Simulation summary

InBPSb (No. 160) by r²SCAN → lattice parameter a 3.929 Å, c-axis lattice parameter 19.68 Å